At the DFT (PBEsol) level, Sn substituting for Si in CaPd2GeSi in I4mm (1 in 5) shows a density of states within about 0.4 eV of the Fermi energy of 0.503 states/eV per atom.
According to DFT (r2SCAN), HfOSc$_{3}$ in #8 has a density of 5.787 g/cc, a mean nearest-neighbour (NN) spacing of 2.306 Å, a cell parameter a of 10.29 Å, a unit-cell parameter b of 6.473 Å, a unit-cell parameter c of 5.675 Å and a lattice parameter β (conventional cell) of 90.03 °.
At the DFT-LDA level, N substituting for B in CaPt3B in P-6m2 (1 in 6) (remark: doubtful: it includes the strain energy of another functional's geometry) shows an energy of substitution of 4.02 eV.
At the DFT (PBEsol) level, a neutral Cl vacancy defect in ClLuO$_{4}$W in #2 (42 atoms per supercell, pure elements as reference) shows a defect formation enthalpy ΔH$_{f}$ of 3.17 eV.